First-principles data

Formula	Space group	Functional	Result
beta-CoSn$_{3}$	-	r2SCAN meta-GGA	cobalt 3d occupation number per atom 8.0; band center ε_3d − E$_{F}$ of occupied Co states -1.82 eV; tin 5s occupation number per atom 1.5; band center ε_5s − E$_{F}$ of occupied Sn states -7.22 eV; tin 5p occupation number per atom 2.5; band center ε_5p − E$_{F}$ of occupied Sn states -3.63 eV
LiBa$_{3}$Ru$_{2}$O$_{9}$	Cmcm	r2SCAN meta-GGA	electron effective mass along a 2.4 m_0; electron m* (∥ c) 25 m_0; m$_{e}$* along b 43 m_0
Fr$_{2}$ScTe$_{3}$	Cmcm	r2SCAN+rVV10	⟨V$_{Bader}$⟩(Fr) 46.5 Å³; ⟨V$_{Bader}$⟩(Sc) 12.8 Å³; ⟨V$_{Bader}$⟩(Te) 53.0 Å³
Cu$_{3}$Zn$_{2}$	Fdd2	r2SCAN meta-GGA	reflectance at 450 nm 61 %; reflectance at 550 nm 63 %; reflectance at 633 nm 69 %; reflectance at 650 nm 70 %